- cubic In₂O₃, oxygen–indium divacancy, 6-fold O-coordinated In site, mean distance 2.19 Å, total magnetic moment 1 μB for q = 0 and 0 μB for q = -1: r2SCAN meta-GGA (remark: one charge is never the lowest (negative U); the host also self-traps holes; from an extrapolated curve; such barriers missed their lab check, and real ones can be far lower) classical hole capture barrier at charge -1 from the configuration coordinate diagram 0.04 eV
- unmodified iridium (111), ordered monolayer of the carboxylic acid C11H5F17O2 (R-COOH → RCOO* + ½ H2, R = 1H,1H,2H,2H-perfluorodecyl), coverage 2.24 molecules nm⁻², 1 per surface cell: optB88-vdW on rev-vdW-DF2 geometries (remark: not checked against measurements; a thicker slab probably binds a little more strongly) per-molecule reaction energy ΔE_r (from the uncoated surface and gaseous reactant, ΔE_r < 0 favorable) -1.73 eV
- Si(100) 2×1 with both atoms of every dimer bearing one F, etch step Cl(g) → Cl (on its neighbour Si), with none of the surface's bonds parted (the first reaction of Cl• near the Si-Si back bond of (*Si)2SiF2; once the site has reacted with 1 F2), 1.18 nm² supercell: HSE06-D3(BJ)//r2SCAN+rVV10 (remark: this method missed its lab check on barriers; a barrierless path may exist; a lower path may exist; another bond may react more easily; its electronic state is in doubt; semilocal DFT tends to lower or remove radicals' barriers; the etchant has already bound at the start; the path was followed in a higher electronic state; the saddle may be that of another motion) activation barrier from the start of the path 0.43 eV
- excess hydrogen atom in a-Ta₇₅Si₂₅, average over simulation cells, zero-point energy not included: PBEsol on rescaled r2SCAN geometries (remark: the same calculation in r2SCAN missed its lab check on diffusion barriers; a learned potential made the glass) E_sol (most stable site, per atom, vs. H₂ gas) -0.60 eV
- F-transfer step from adsorbed SiF₄ to the Pt(111) surface, SiF₄* → SiF₃* + F*: optB88-vdW//rev-vdW-DF2 (remark: not checked against measurements) energy change of the surface reaction, each species adsorbed on its own 1.03 eV
- B1-phase GaN with Be occupying 25% and Si occupying 25% of cation sites, fully relaxed, single Ga₂₄Be₁₂Si₁₂N₄₈ SQS: r2SCAN+rVV10 (remark: not checked against measurements) a-axis length 4.113 Å
- CF4 adsorbed on α-cristobalite SiO2(101) with 4.9 F per nm², coverage 0.61 per nm², intact: r2SCAN+rVV10 Q_Bader(adsorbate), net -0.01 e, vacuum level shift ΔE_vac due to adsorption -0.05 eV
- hydroxyl-terminated wurtzite ZnO(0001) with bridging OH at a surface density of 5.6 nm⁻², surface Zn atom (bonded to 3 O, and to O of the adsorbate; 1.2 Å below the adsorbate-free surface's top heavy atom) beside reacted iPrOH (split into C3H7O (on Zn) and H (on O)), surface coverage 0.92 nm⁻²: HSE06 ΔSCF on r2SCAN+rVV10 geometries (remark: the slab has an unscreened polarization field; the slab's own field lowers the top's lines by roughly 0.2 eV against the substrate's; other products may be lower) Zn 2p3/2 BE shift from the substrate signal 0.18 eV
- Mg₃CdTe₄ (magnesium cadmium telluride) (P-43m), carbon interstitial defect, ordered structure, atoms exchanged with the bulk elements: HSE06 hybrid DFT (remark: a lower state may be missing; not checked against measurements) formation energy in the -1 charge state with the Fermi level at the valence band maximum 7.39 eV, formation energy in the -2 charge state with the Fermi level at the valence band maximum 9.83 eV
- Si0.5Ge0.5(100), with OH on each dimer's Si and H on its Ge, on alternate sides of the row, F atom (bonded to Si of the surface; one of 2 alike) of reacted F2 (split into 2 × F (on Si)), coverage 0.82 per nm²: PBEsol ΔSCF on r2SCAN+rVV10 geometries (remark: not checked against measurements; one random arrangement of the alloy; other products may be lower) BE(F 1s) − BE(F 1s, F bonded to F in F₂ gas) -6.26 eV
- ZnF₂(110), ligand transfer F* + SiCl(CH3)3 → Cl* + SiF(CH3)3, which hands Cl to a top Zn atom (originally bonded to 5 F), 1.65 nm² supercell: ωB97M-V//r2SCAN+rVV10 (remark: not checked against measurements) adsorption energy E_ads prior to reaction, with negative values for exothermic adsorption -1.05 eV, reaction energy from the separated reactants to the separated products -0.49 eV, energy of the adsorbed product state with respect to the separated reactants -1.20 eV, reaction energy of the product desorption step 0.70 eV, reaction energy from the separated reactants to the separated products, in the surface's lowest form found -0.67 eV
- ScAl₇N₈ (scandium aluminum nitride) (Cm), silver interstitial defect, ordered alloy: r2SCAN with HSE06 band edges (remark: a lower state may be missing; less sure for a partly filled d or f shell; a charge may not be stable; an unsure finite-size correction; the carriers may be the host's own; the host's gap may be too narrow) ε(+2/+3) − E_v 0.20 eV, E_c − ε(+2/+3) 5.15 eV
- beta-Si₃N₄ (P6₃/m), defect pair of a hafnium dopant on a silicon site and a germanium dopant on a silicon site, charge -1, spin 1/2, about C1 symmetry, nucleus: Si with 4 N at 1.65 to 1.74 Å, 3.09 Å from the atom with the most spin: r2SCAN on HSE06 geometries (remark: this charge is never the stable one; the isotropic part lacks core polarization) isotropic hyperfine constant a(²⁹Si) -58.5 MHz, anisotropic ²⁹Si hyperfine constant b (A∥ = a + 2b) -3.00 MHz
- a shorted capacitor of polar (Pca21) Hf0.5Zr0.5O2 (111) between Ru(0001) electrodes, 6 cation planes thick, ordered alloy, hcp Ru strained to fit the film, abrupt single-domain model, polarization counted from cubic fluorite, with Sc in place of all the outermost cations and 1/2 O removed for each outermost cation at its top interface, polarized away from the top interface: PBEsol on r2SCAN+rVV10 geometries (remark: not checked against measurements) electric field across the film thickness (negative when opposing the polarisation) -1.3 MV/cm
- sapphire (Al₂O₃), defect pair of an yttrium dopant on an aluminum site and a magnesium dopant on an aluminum site, charge +2, spin 3/2, about C1 symmetry, nucleus: O with 2 Al at 1.91 to 1.92 Å, 1 Mg at 2.00 Å, 1 Y at 2.12 Å and 1 O at 2.18 Å, 2.62 Å from the atom with the most spin: r2SCAN on HSE06 geometries (remark: in a test radical the isotropic part was over 25% off the all-electron value) isotropic hyperfine parameter a for ¹⁷O -25.3 MHz, anisotropic ¹⁷O hyperfine coupling constant b (A∥ = a + 2b) -16.0 MHz
- hexagonal La2O3 (P-3m1), Si on La's site next to a vacancy of O, charge +1, on the O site with 4 La at 2.37 to 2.45 Å, atom: O with 1 Si at 1.71 Å and 3 La at 2.57 to 2.68 Å, 1.7 Å from the defect: PBEsol ΔSCF on r2SCAN geometries (remark: such values missed their lab check) O 1s core-level shift relative to the same site in the perfect crystal 0.65 eV, ΔE_B(O 1s) relative to the perfect-crystal O site average 0.78 eV